- Ca₃Zn₄Si₂ (No. 12): r²SCAN compression modulus 54 GPa
- Ba₃Zn₂Sn₄ (No. 12): r²SCAN compression modulus 39 GPa
- TiRh₂Ir (No. 123): r²SCAN compression modulus 275 GPa
- HfZrPd (No. 107): r²SCAN compression modulus 135 GPa
- SrYb₂O₄ (No. 62): r²SCAN compression modulus 131 GPa
- BaAu₂As₄ (No. 70): r²SCAN+rVV10 compression modulus 45 GPa
- BaPt₂Ge₂ (No. 12): r²SCAN compression modulus 63 GPa
- TaZnGaAl (No. 119): r²SCAN compression modulus 138 GPa
- SC16 CuCl: r²SCAN compression modulus 66 GPa [measured: CuCl (sphalerite, F-43m): bulk modulus 39.3 GPa]
- Heusler Fe₂VGa: r²SCAN compression modulus 159 GPa
- Zn₂GaCr₃Se₈ (No. 166): r²SCAN compression modulus 76 GPa
- Li₂Te₂O₅ (No. 14): r²SCAN+rVV10 compression modulus 34 GPa
- Ba2TiMoO6 (I4/mmm): r²SCAN+U compression modulus 176 GPa
- YAgSn2 (P4/mmm): r²SCAN compression modulus 70 GPa
- FeCr2IrO8 (Cmmm): r²SCAN+U compression modulus 220 GPa
- Sm₃Ga (No. 221): r²SCAN compression modulus 49 GPa
- BaZnSbF (No. 129): r²SCAN compression modulus 47 GPa
- V5O12 (P1): r²SCAN+U compression modulus 88 GPa
- SrGaTaO5 (C2/c): r²SCAN compression modulus 119 GPa
- Fe₃Co₄Si (No. 139): r²SCAN compression modulus 209 GPa
- RuRh₆Pt (No. 123): r²SCAN compression modulus 288 GPa
- BaY₂S₄ (No. 62): r²SCAN+rVV10 compression modulus 66 GPa
- SrCaTeSe (No. 160): r²SCAN+rVV10 compression modulus 44 GPa
- Sm₄O₄Se₃ (No. 38): r²SCAN compression modulus 92 GPa
- Sm3Ir2Si2 (Cmcm): r²SCAN compression modulus 119 GPa
- Ti₅Zn₂In (No. 139): r²SCAN compression modulus 110 GPa
- Nd2USe5 (Pnma): r²SCAN+rVV10 compression modulus 69 GPa
- C₂₂H₁₈Ag₄N₄O₈ (No. 2): r²SCAN+rVV10 compression modulus 36 GPa
- C2H5N4O3PZn (C2/c): r²SCAN+rVV10 compression modulus 22 GPa
- MgMn₃CrO₈ (No. 8): r²SCAN+U compression modulus 140 GPa
- MgZn2-type Li₂Ca: r²SCAN compression modulus 16 GPa
- ZrVAl (No. 74): r²SCAN compression modulus 112 GPa